LaHf₂NbO₈ [I4̄]; hybrid DFT (HSE06); calculated E_g: 5.2 eV
HRhS₂ [Pmn2₁], (010) in-plane biaxial strain of +1%; HSE06+D3; calculated E_g: 1.5 eV